Simulation summary

* TiZnGa₂ (space group P4/mmm): r2SCAN colour CIELAB (L*) 78, colour CIELAB (a*) -3, colour CIELAB (b*) 0.00, colour CIELAB (C*) 3
* CrTi2S4 (space group C2/m): r2SCAN shear modulus 54.6 GPa, Young's modulus 132 GPa, Poisson ratio 0.21, density 3.85 g/cm³, hydrostatic bulk modulus 75.3 GPa, universal anisotropy index 0.33